DFT results

Calculations on a nearest-neighbor Li_i–In_Hf pair in m-hafnium(IV) oxide (spin-1/2 center with charge -1 and roughly C1 symmetry) with PBEsol on HSE06 geometries (remark: this charge is never the stable one) yield a net spin on all the Hf atoms of 0.62 electrons, a net spin on all the In atoms of 0.00 electrons, a net spin on all the Li atoms of 0.01 electrons and a net spin on all the O atoms of 0.36 electrons.
With HSE06, we obtain for a nearest-neighbor Si_Hf–P_Si pair in zircon-type hafnium(IV) silicate (spin-1/2 center with charge 0 and roughly C1 symmetry) a net spin on all the Hf atoms of 0.01 electrons, a net spin on all the O atoms of 0.36 electrons, a net spin on all the P atoms of 0.00 electrons and a net spin on all the Si atoms of 0.63 electrons.
Calculations on the W_Hf defect in ordered Hf0.5Zr0.5O2 (Pc, No. 7) (polar orthorhombic phase, Hf/Zr in alternating (001) planes, q = -2, S = 1, approx. C1 symmetry) with DD-PBE0 on HSE06 geometries (remark: this charge is never the stable one) yield a net spin on all the Hf atoms of 0.04 electrons, a net spin on all the O atoms of 0.41 electrons, a net spin on all the W atoms of 1.58 electrons and a net spin on all the Zr atoms of -0.04 electrons.
Calculations on a nearest-neighbor V_La–Hf_La pair in A-lanthanum sesquioxide (spin-1/2 center with charge +1 and roughly C1 symmetry) with DD-PBE0 on HSE06 geometries (remark: a lower, rearranged state exists) yield a net spin on all the Hf atoms of 0.00 electrons, a net spin on all the La atoms of 0.00 electrons and a net spin on all the O atoms of 1.00 electrons.
With PBEsol on HSE06 geometries, we obtain for Hf on Si's site next to S on O's site in alpha-quartz SiO2 (P3221) (charge -1, spin 1/2, about C1 symmetry) (remark: this charge is never the stable one) a net spin on all the Hf atoms of 0.37 electrons, a net spin on all the O atoms of 0.29 electrons, a net spin on all the S atoms of 0.12 electrons and a net spin on all the Si atoms of 0.22 electrons.
With DD-PBE0 on HSE06 geometries, we obtain for a nearest-neighbor Si_N–Hf_Si pair in beta-trisilicon tetranitride (defect charge -2, S = 1/2, N position (3 × Si, d_avg = 1.74 Å), ~C1 point symmetry) a net spin on all the Hf atoms of 0.17 electrons, a net spin on all the N atoms of 0.27 electrons and a net spin on all the Si atoms of 0.56 electrons.